{"formula": "NaVSi2O6", "sg": "C2/c", "xc": "RPBE", "G (polycrystalline average) [GPa]": 64.5, "tensile modulus (isotropic) [GPa]": 161, "polycrystalline Poisson's ratio ν": 0.247, "elastic tensor component C11 [GPa]": 191, "elastic tensor component C12 [GPa]": 77.8, "elastic tensor component C13 [GPa]": 44.9}
{"formula": "Zn₂MoO₄(TeO₃)", "sg": "P2₁, No. 4", "case": "r²SCAN-relaxed geometry", "xc": "CAM-B3LYP", "calculated minimum vertical gap between the valence and conduction bands [eV]": 7.88}
{"formula": "wurtzite ZnO", "xc": "revTPSS", "incompressibility [GPa]": 140, "expt.": "bulk modulus = 143.58 GPa (wurtzite, single crystal, 293 K, adiabatic, Hill average, ultrasonic pulse)"}
{"formula": "Cr2GaC", "sg": "P63/mmc", "xc": "MS2", "volume [Å3/atom]": 11.7}